LAK on r2SCAN geometries run on a-InGaZnO₄ (cooling rate 270 K/ps), O atom (bonded to 4 In; to 4 In and 1 Zn without the defect; 3.49 Å from the defect) at interstitial H (charge -1; as H on metal; nearest metals Zn at 1.6 Å, Zn at 1.8 Å, In at 2.7 Å, Zn at 3.2 Å and Zn at 3.6 Å) (remark: such values missed their lab check; a learned potential made the glass; the structure isn't a minimum in HSE06; usually not the lowest form at this charge) finished: ¹⁷O quadrupolar coupling constant C_Q = 5.50 MHz